Simulation summary

1. a-MoO3 surface (4.1 OH nm⁻²) representing the native oxide of molybdenum, reaction O-H* + Mo(cht)(CO)3 → O-Mo(CO)3(cht·H)* (Mo(cht)(CO)3 = tricarbonyl(cycloheptatriene)molybdenum), 1.46 nm² surface unit cell, gas-phase pressure of 10 Pa: transition-state theory on rev-vdW-DF2//r2SCAN+rVV10 (remark: this method missed its lab check on sticking probabilities; an electron probably moves on adsorption; its electronic state is in doubt; one patch of a glass that a learned potential made; with estimated vibrations) log10 of the first-order rate constant for reaction of the adsorbed species, in s⁻¹, at 250 °C -7.8
2. TiO2 (anatase, (101) surface, no adsorbates), ordered monolayer of the phosphonic acid C10H6F17O3P (R-PO(OH)2 → RPO3H* + H*, R = 1H,1H,2H,2H-perfluorodecyl, H* on a surface anion), 3.45 molecules/nm², 2 per cell: BEEF-vdW on rev-vdW-DF2 geometries (remark: not checked against measurements) reaction energy per molecule relative to the uncoated surface and gas-phase molecules (negative = favorable) -2.55 eV
3. MoN (Pnma), silver replacing molybdenum: r2SCAN (remark: not checked against measurements; the perfect host can distort, which makes this less sure) solution energy of Ag relative to bulk Ag and bulk Mo 3.74 eV
4. CH3CCHC(CH3)O adsorbed on Al/Ir-terminated IrAl(110): optB88-vdW//rev-vdW-DF2 (remark: the same calculation in rev-vdW-DF2 missed its lab check) energy of formation from CH4(g), H2O(g) and H2(g) 3.97 eV
5. the first intermediate in the aqueous oxidation of the Si-As bond of Si(OH)3-AsH2 (a cluster model of arsenic-doped silicon) by peracetic acid, 3 further explicit waters, etchant at 1 mol/L, multistep oxidation; at this point: with the bond whole after the oxidant has split: ωB97M-V/SMD//B3LYP-D4 WBI(Si–As_leaving) 0.65, intrinsic atomic orbital (IAO) charge on the Si center 1.72 e, charge of the departing As atom in the intrinsic atomic orbital basis 0.84 e
6. C at the coincidence interface of Al(111) with Al2-terminated α-Al2O3(0001), one solute per 0.83 nm² of interface, lattice-matched at 3:1 surface cells with a 30° twist, mismatch strain of 2.8% and 2.8% taken up by Al2O3: r2SCAN (remark: not checked against measurements; an idealized interface, with no sites tried inside the Al2O3; the interface's composition is only metastable; a lower, rearranged form isn't counted; the fracture surfaces are metastable; the conductor would break within itself first) ΔE_FS of an interstitial solute, bulk Al site to Al fracture surface (negative if bound) -0.26 eV
7. polar orthorhombic (Pca21) Hf0.5Zr0.5O2 with Ce on 18.8% of the cation sites, no applied stress, Hf13Zr13Ce6O64 quasirandom supercell (one configuration), homogeneous reversal via polar-spacer layer interchange: r2SCAN (remark: not checked against measurements) energy barrier for polarization reversal 27.3 meV per formula unit, ΔE(reversed − initial), same dopant site occupancy 1.7 meV per formula unit, P_s = ΔP/2 along the c axis 43.1 μC/cm2
8. a-Al2O3 (7.2 F/nm²), O atom (bonded to H and C; donating an H bond to F) of intact adsorbed HCOOH, surface coverage 0.90 nm⁻²: r2SCAN ΔSCF on r2SCAN+rVV10 geometries (remark: not checked against measurements; one small patch, and a learned potential made the glass; the surface is metastable, as it has a lower form) initial-state part of the O 1s shift (relative to O bonded to H and C in gaseous HCOOH) 1.82 eV
9. a-Si3N4 with an areal density of 4.3 per nm² for NH2 and 4.3 per nm² for NH, Si2Cl6 adsorbed, 1.16 nm² surface unit cell, gas-phase pressure of 10 Pa: transition-state theory on optB88-vdW//r2SCAN+rVV10 (remark: not checked against measurements; includes a surface proton's move; one patch of a glass that a learned potential made; the slab has a lower form) common logarithm of the fraction of sites occupied by the intact molecule at equilibrium at 250 °C, disregarding reactions -3.1
10. monoclinic HfO2 (P2_1/c), nickel hopping between interstitial positions, path: the lowest for long-range travel within one plane, charge 0: PBEsol (remark: not checked against measurements) lowest principal value of the elastic dipole difference, saddle point minus orientation-averaged ground state (positive = expansive) 0.4 eV, intermediate principal value of the saddle-point elastic dipole tensor relative to the orientation-averaged ground state (positive = expansive) 13.3 eV, ΔP_max, largest principal elastic dipole of the transition state after subtracting the orientation-averaged ground-state dipole (positive for dilatation of the crystal) 14.6 eV
11. (116)[1-10] symmetric tilt boundary (Σ19) in a bcc niobium bicrystal: r2SCAN maximum interstitial hole radius (hole center to nearest nucleus) 2.14 Å
12. polar Pca2₁ HfO2 containing Er on 6.25% of cation sites together with compensating O-site vacancies on 1.56% of O sites, (001) thin film under -2% biaxial strain, one quasirandom Hf30Er2O63 supercell: PBEsol (remark: not checked against measurements) one third of the trace of the static dielectric tensor at fixed strain 20.8, κ along the surface normal of the film (static, fixed strain) 22.2, average high-frequency dielectric constant ε_∞ 5.09, long-axis (a) static dielectric constant, strain-clamped 18.4, ε_b at fixed strain (static) 21.9, static dielectric constant parallel to the polarization axis c at constant strain 22.2
13. SiO2 layer on the (110) surface of silicon, O atom (bonded to 2 Si at 1.61 Å with an angle of 142°; 4.1 Å from the defect's centre; 3.6 Å into the amorphous SiO2 from the interface) at a Si dangling bond (backed by three O) (charge 0; spin moment 1 μB; 4.3 Å into the amorphous SiO2 from the interface) in a stack: HSE06 ΔSCF (remark: atoms' shifts narrowly missed their lab check; one small model of the interface; the mean of any spin-split line) O 1s core-level shift relative to the same atom in the defect-free structure 0.00 eV
14. gaseous SnH(NH3), name: amminehydridotin: ωB97M-V//ωB97X-D3(BJ) (remark: not checked against measurements) AEA (anion consists of loosely bound fragments) 0.67 eV
15. wurtzite CoO(0001) with 5.7 bridging OH per nm² (a model of cobalt's native oxide) versus methylated amorphous SiO2 (a model of SiOCH), with 2.8 Si-CH3 and 1.4 OH per nm², initial uptake of bis(ethylcyclopentadienyl)ruthenium after the inhibitor aniline (100 Pa; a layer with a one-molecule gap in each cell wherever it stays), 10 Pa precursor partial pressure: transition-state theory on HSE06-D3(BJ)//r2SCAN+rVV10 (no better than guessing on published processes) (remark: r2SCAN+rVV10 missed its lab check on sticking probabilities; first steps on ideal surfaces, not a film's selectivity; one patch of a glass that a learned potential made; the limits are for a further step that takes 1 s or no time; the slab may have a lower form; this approach missed its lab check on selectivity; uptake on SiOCH is rough; uptake on oxidised Co is rough) log₁₀ of uptake rate on oxidized Co over SiOCH (lower limit, 150 °C) -2.8, upper end of the estimated range of log10 of the oxidized Co to SiOCH uptake rate ratio at 150 °C 0.5
16. layer of ethylbenzene adsorbed on the Ru(10-11) surface, 0.93 nm² cell, PhEt: ethylbenzene: RPBE//rev-vdW-DF2 (remark: not checked against measurements) mean adsorption energy per adsorbate at 1.1 per nm² (negative values mean binding) -0.70 eV, mean adsorption energy per adsorbate at 2.2 per nm² (negative values mean binding) -0.06 eV, mean adsorption energy per adsorbate at 3.2 per nm² (negative values mean binding) 0.87 eV
17. clean copper (111) surface, reaction Hthd → thd* + H* (by O-H scission; Hthd = 2,2,6,6-tetramethyl-3,5-heptanedione (enol)), 1.48 nm² surface unit cell, gas-phase pressure of 10 Pa: transition-state theory on r2SCAN+rVV10 (remark: this method missed its lab check on sticking probabilities; assumes that the H is carried off) log10(net TOF / s⁻¹) at 150 °C, without competing reactions 1.2, log10(net TOF / s⁻¹) at 250 °C, without competing reactions 1.0, log10(net TOF / s⁻¹) at 350 °C, without competing reactions 0.8, log10(net TOF / s⁻¹) at 450 °C, without competing reactions 0.8
18. Cl solute at the Σ9(221)[1-10] STGB in fcc Ir, X_Ir substitutional at the GB, distance to GB plane 1.1 Å, one X atom per 0.89 nm²: r2SCAN (remark: this method missed its lab check; the solute relaxes over 1 Å off that site) ΔE_seg (bulk Ir substitutional reference, negative = exothermic segregation) -1.40 eV
19. N absorbed interstitially just under the Al-terminated (001) surface of CuAl2 (θ phase), 5.5 N/nm² adlayer (4 per cell), weakest-bound atom placed in its most stable position at most 2.15 Å beneath the surface, all others adsorbed: rev-vdW-DF2 (remark: this method missed its lab check on pure metals; a whole plane shifted sideways, so it may depend on the slab's size) energy relative to adsorbed N 0.68 eV
20. amorphous InGaZnO4 (cooled at 270 K/ps), O atom (bonded to 1 In, 1 Ga and 1 Zn at 1.82 to 2.11 Å), defect-free, quenched sample 5: LAK on r2SCAN geometries (remark: such values missed their lab check; a learned potential made the glass) ¹⁷O QCC (C_Q) 4.50 MHz
21. process TiH2F(g) + e⁻ → TiHF(g) + H⁺(g) + 2e⁻: r2SCAN-D4//ωB97X-D3(BJ) (remark: not checked against measurements) 0 K thermochemical threshold energy 16.25 eV
22. Si_Ir antisite 3.5 Å below the Si-terminated IrSi(011) surface, indexed with b < a < c: RPBE on rescaled rev-vdW-DF2 geometries (remark: the same calculation in rev-vdW-DF2 missed its lab check on pure metals; a whole plane shifted sideways, so it may depend on the slab's size) Si-for-Ir substitution energy vs. solid silicon and iridium 1.36 eV
23. aqueous-phase Si–N bond cleavage by H2O in the silicon nitride model cluster SiF3-N(SiH3)2, microsolvated by 3 additional waters, in pure water, associative channel: LC-ωPBE-D3(BJ)/SMD//B3LYP-D4 (remark: this method missed its lab check; ωB97M-V's Si-N barriers are far below those from measured etch rates) maximum Gibbs energy rise from the reactants or any minimum to a later transition state at 25 °C 32.8 kJ/mol, lg(k/s⁻¹) per bond from Eyring theory in pure H2O at 25 °C 7.1
24. diamond cubic Si (Fd-3m), titanium on a lattice site, charge -1, spin 1/2, about D2d symmetry, nucleus: Si with 4 Si at 2.34 to 2.36 Å, 5.98 Å from the atom with the most spin, mean of 8 alike: HSE06 (remark: sensitive to the k-mesh) spin density integrated over the atom's Voronoi cell 0.001 electrons